HfSnS2Se2 [P2/m] | PBE+D3(BJ) | lattice constant a: 5.913 Å | lattice constant b: 3.702 Å | lattice constant c: 6.466 Å | density: 6.095 g/cm³ | mean distance to the nearest neighbour: 2.602 Å | β of the conventional cell: 91.77 °
3R-silver nickel oxide [R-3m], neutral vacant O site, 28-site supercell, all Δμ = 0 relative to the elemental phases | DFT-PBE | formation energy: 1.7 eV
anti-K2NiF4-type Ca4As2O, (100) face, 9.0-Å-thick slab | r2SCAN+rVV10 | electron affinity: 2.2 eV
PtTe, (10-10)-oriented film, about 7 Å thick, with selenium in place of the outermost tellurium | DFT (LDA) | work function: 5.5 eV
TiTaCN [R3m], (11-20) surface, 9.2 Å film | DFT-PBEsol (remark: doubtful) | density of states within about 0.2 eV of the Fermi level: 0.308 states/eV per atom
rock-salt BaO [Fm-3m], (110) surface, 11.9 Å film | r2SCAN+D3(BJ) (remark: doubtful: it includes the strain energy of another functional's geometry) | surface energy: 0.9 J/m2
Al2NP [R3m], (11-20) face, 6.9-Å-thick slab | PBE+D3 (remark: doubtful: it includes the strain energy of another functional's geometry) | surface energy: 0.7 J/m2
Ge2N2O [Cmc21], (010) face, 11.6-Å-thick slab | DFT-PBEsol | calculated smallest direct gap: 1.883 eV
Mo3S4SeTe [Cm], Br on the S site (site 1 of 4), substitution level 1/20 | r2SCAN+D3(BJ) | calculated widest gap near the Fermi level: 0.873 eV | calculated gap between filled and empty levels: 0.000 eV
YIn2GaO6 [R3], neutral vacant In site (site 1 of 2), 40-site supercell, all Δμ = 0 relative to the elemental phases | DFT-r2SCAN (remark: doubtful: it includes the strain energy of another functional's geometry) | formation energy: 9.1 eV
GaAl4As5 [R3m] | DFT-PBE (remark: without LO-TO splitting) | highest zone-center phonon: 372 cm-1
ZrMoSeTe3 [Pm] | DFT-PBEsol | calculated band gap: 0.0 eV
Mg2CdHg2S5 [I-4m2] | PBE+D3 | bulk modulus: 59 GPa
4H-ZnS [P63mc], neutral Zn vacancy (site 1 of 2), 32-atom cell, Zn-rich | SevenNet-l3i5 (machine-learned potential) | formation energy: 3.8 eV
Mg3Zn2CdTe6 [P31m] | DFT-r2SCAN | formation energy: -0.8 eV/atom
alpha-tin(II) sulfide, ultrathin sheet, 5-layer stack | DFT (LDA) | ionization potential: 4.7 eV [measured: SnS (Pnma): ionisation energy 4.71 eV (single crystal, 300 K, XPS)]